{"compound": "indium gallium zinc oxide (InGaZnO4)", "space_group": "P2/m, #10", "system": "complex of a F substitutional on O and a F interstitial, Ga and Zn ordered in rows, charge +2, spin 1, on the O site with 2 Ga and 2 Zn at a mean 1.99 Å, about C1 symmetry, nucleus: F with 1 Ga at 1.84 Å, part of the defect, 5.86 Å from the atom with the most spin", "method": "PBEsol on HSE06 geometries", "remark": "the defect's images may have set the spin's place; in a test radical the isotropic part was over 25% off the all-electron value", "isotropic ¹⁹F hyperfine coupling a [MHz]": -0.27, "axial ¹⁹F hyperfine coupling b (A∥ = a + 2b) [MHz]": -1.21}
{"compound": "α-quartz silicon dioxide", "space_group": "P3_221, #154", "system": "complex of an Al substitutional on Si and a F interstitial, charge +1, spin 1/2, about C1 symmetry, nucleus: F with 1 O at 1.41 Å, part of the defect, 2.98 Å from the atom with the most spin", "method": "HSE", "remark": "a lower, rearranged state exists; HSE06, which gave the structure, may spread the hole too far; in a test radical the isotropic part was over 25% off the all-electron value", "isotropic ¹⁹F hyperfine coupling a [MHz]": -4.29, "axial ¹⁹F hyperfine coupling b (A∥ = a + 2b) [MHz]": 0.87}